DFT results

Crystal & Space group & Case & Theory & Remark & Result \\
\hline
Hf2ZrRhAu2Al3 & Amm2 & (010) surface, 5.8 Å film & optB88-vdW & - & work function φ 3.87 eV \\
YbHg$_3$ & P6$_3$/mmc, No. 194 & (10-10) facet, 11.2 Å slab & DFT (r2SCAN) & doubtful: two programs disagree under PBEsol & D(E) averaged from about 0.2 eV below to about 0.2 eV above E$_F$ 0.387 states/eV per atom \\